Formula, Case, Theory, Remark, Core-level Ga 2p3/2 binding-energy shift (relative to the substrate's own line) [eV]
pristine β-Ga2O3(010), "surface Ga atom (bonded to 3 O, and to N of the adsorbate; level with the adsorbate-free surface's top heavy atom) beside the adsorbed product of the step NH3 → NH2* + H* (NH3 dissociates at a bond to H), adsorbed at a surface density of 0.73 × 10¹⁴ per cm²", PBEsol ΔSCF on r²SCAN+rVV10 geometries, "its lab check passed, but had no case like this; the surface is metastable, as it has a lower form; the product may have lower forms", -0.01